DFT results

At the Meep, on r2SCAN level, CaPdBi₂ [P4/nmm] shows a contrast for dense lines and spaces on the mask of 95.8 % and a mask-induced best-focus difference between two pitches of 7.8 nm.
At the Meep, on r2SCAN level, Fe₅Ir [Cmmm] shows a contrast for dense lines and spaces on the mask of 92.9 % and a mask-induced best-focus difference between two pitches of 12.0 nm.
At the Meep, on r2SCAN level, Ca₃NiGe₃ [C2/m] shows a contrast for dense lines and spaces on the mask of 94.6 % and a mask-induced best-focus difference between two pitches of 9.1 nm.
At the Meep, on r2SCAN level, CaAuBi [P6₃mc] shows a contrast for dense lines and spaces on the mask of 94.2 % and a mask-induced best-focus difference between two pitches of 8.8 nm.